Calculated properties

| Compound | Symmetry | Theory | Incompressibility [GPa] |
|---|---|---|---|
| scandium molybdenum oxide Sc3MoO6 | #148 | r2SCAN+U | 185 |